Computed values

Task: estimate the r²SCAN with HSE06 band edges result for RhPb2 on AlN(000-1) (remark: this method failed its lab check).
Answer: ΦBn 3.74 eV and ΦBp 1.87 eV

Task: estimate the r²SCAN+rVV10 result for cubic MgPd(110) on top of cubic Ir2P(110).
Answer: ideal work of separation 3.08 J/m², minimum distance across the interface d_min 2.45 Å and contact potential -1.04 eV

Task: estimate the r²SCAN+rVV10 result for Al3Sc(111)/4H-structured SiC(10−10).
Answer: interfacial distance 1.74 Å

Task: estimate the r²SCAN with HSE06 band edges result for Sb3Sr on an a-HfSiO4 substrate (remark: a learned potential made the glass; doubtful).
Answer: ΦBp 4.938 eV

Task: estimate the r²SCAN+rVV10 result for cubic IrP3(100) on top of orthorhombic SrBi2Ta2O9(100).
Answer: ideal work of separation 1.76 J/m², minimum distance across the interface d_min 1.60 Å and interface dipole potential 1.22 eV

Task: estimate the r²SCAN with HSE06 band edges result for crystalline Sr on an a-Al2O3 substrate (remark: a learned potential made the glass; doubtful).
Answer: ΦBp 5.252 eV

Q: What does r²SCAN with HSE06 band edges give for TiPt8 on InAlAs2(001) (remark: this method failed its lab check)?
A: The ΦBn is 0.70 eV and the ΦBp is 0.66 eV.

Q: What does r²SCAN+rVV10 with HSE06 band edges give for cubic GeTe(100) on a tetragonal Cu2CdGeSe4(001) substrate?
A: The VBO (GeTe relative to Cu2CdGeSe4) is 0.77 eV and the CBO (GeTe relative to Cu2CdGeSe4) is 0.22 eV.

Task: estimate the r2SCAN result for a TiCr2/SiGe(001) Schottky junction.
Answer: interfacial energy γ 0.09 J/m²

Q: What does r2SCAN give for a VIr/GaN(10-10) Schottky junction?
A: The interfacial energy γ is 1.69 J/m².

Task: estimate the r²SCAN+rVV10 result for CoAl(110)/SrO(001).
Answer: interfacial distance 2.68 Å

Q: What does r2SCAN give for crystalline W3HfN4 on an a-Al2O3 substrate (remark: a learned potential made the glass; this method failed its lab check)?
A: The effective work function is 4.622 eV.